DFT results

formula; space group; case; functional; result
Ti3VRu8Ni4; I4/mmm; -; DFT (r2SCAN); "volumetric mass density 9.894 g/cm3; ⟨dNN⟩ 2.591 Å; lattice constant a 7.552 Å; unit-cell edge length c 7.286 Å; average distance between V and its 12 nearest neighbours 2.611 Å; average distance between Ti and its 12 nearest neighbours 2.648 Å"
RuRh3Co2; P3m1; (11-20) surface, 5.3 Å film; DFT (PBEsol); "density of states within about 0.2 eV of the Fermi energy 1.663 states/eV per atom; spin polarization ratio near the Fermi energy -9.23 %; max. atomic spin moment ms 1.921 μB"